At the r2SCAN level, Mg7Pd [#229] shows an atomic volume of 20 A^3/atom.

According to r2SCAN, ErZnF5 [#15] (remark: 4f moments left out) has a magnetic moment of 0.0 μB per atom.